Calculated properties

A C atom (in C4H12NSi; bonded to 2 H, N and C; one of 2 alike) of reacted SiH2(NEt2)2 (split into C4H12NSi (on Si) and C4H10N (on Si)) on Si(100)-p(2×2) (clean, buckled dimers) (coverage 0.42 × 10¹⁴ cm⁻²) was studied in r2SCAN on r2SCAN+rVV10 geometries (remark: other products may be lower), where its initial-state Bader charge of C (no core hole) equals 0.26 e, its final-state Bader charge of C, including the core-hole charge equals -0.82 e, its gain in QTAIM electron population of the adsorbate due to the core hole (exaggerates the charge transfer) equals 0.36 and its range of initial-state C 1s core-level shifts among like atoms (max − min) equals 0.24 eV.
Within r2SCAN on r2SCAN+rVV10 geometries, a C atom (in C4H10BO2; bonded to 3 H and C; one of 2 alike) of the adsorbed product of the step O-H* + B(OEt)3 → O-B(OEt)2* + EtOH on hydroxylated α-cristobalite SiO2(101) (single silanols, 4.9 OH/nm²) (coverage 0.61 × 10¹⁴ cm⁻²) (remark: the product may have lower forms) is found to have an initial-state Bader charge of C (no core hole) of -0.01 e, a final-state Bader charge of C, including the core-hole charge of -1.10 e and a gain in QTAIM electron population of the adsorbate due to the core hole (exaggerates the charge transfer) of 0.05.
C interstitial migration in Pd2 Si1 [P-62m] (highest saddle point for 1D diffusion parallel to [001], C adjacent to 1 Si and 4 Pd, host Si moved off lattice positions) was studied in DFT-r2SCAN, where its partial charge on carbon from Bader analysis equals -1.20 e and its QTAIM atomic basin volume of C equals 10.0 Å3.
Within DFT-r2SCAN, the C-Ti pair (C_O–Ti_Zr) in monoclinic ZrO2 (charge -2, on the O site with 4 Zr at 2.15 to 2.27 Å, atom: C with 1 Ti at 1.90 Å and 3 Zr at 2.17 to 2.22 Å, part of the defect) is found to have a ground-state partial charge on carbon from Bader analysis of -1.63 e.
A C atom (bonded to 2 H, N and C; one of 2 alike) of intact adsorbed HNEt2 on clean Cu(111) surface (coverage 1.14 × 10¹⁴ cm⁻²) was studied in r2SCAN on r2SCAN+rVV10 geometries, where its initial-state Bader charge of C (no core hole) equals 0.32 e.
A C atom (bonded to H and 2 C; one of 3 alike) of intact adsorbed pyridine on hydroxylated anatase TiO2(001) surface (4.7 terminal OH/nm²) (coverage 0.78 × 10¹⁴ cm⁻²) was studied in r2SCAN on r2SCAN+rVV10 geometries (remark: the real surface's full reconstruction is left out), where its initial-state Bader charge of C (no core hole) equals 0.21 e, its final-state Bader charge of C, including the core-hole charge equals -1.24 e, its gain in QTAIM electron population of the adsorbate due to the core hole (exaggerates the charge transfer) equals 0.12 and its range of initial-state C 1s core-level shifts among like atoms (max − min) equals 0.34 eV.
A C atom (in C12H33HfN4; bonded to 2 H, N and C; C-N 1.45 Å, C-C 1.52 Å; one of 3 alike) of reacted Hf(NEtMe)4 (turned into C12H33HfN4 (with H from the slab, on O)) on a-HfO2 with OH coverage of 6.7 nm⁻² (coverage 0.42 × 10¹⁴ cm⁻²) was studied in r2SCAN on r2SCAN+rVV10 geometries (remark: one small patch, and a learned potential made the glass; other products may be lower), where its initial-state Bader charge of C (no core hole) equals 0.47 e, its final-state Bader charge of C, including the core-hole charge equals -0.71 e, its gain in QTAIM electron population of the adsorbate due to the core hole (exaggerates the charge transfer) equals 0.07 and its range of initial-state C 1s core-level shifts among like atoms (max − min) equals 0.25 eV.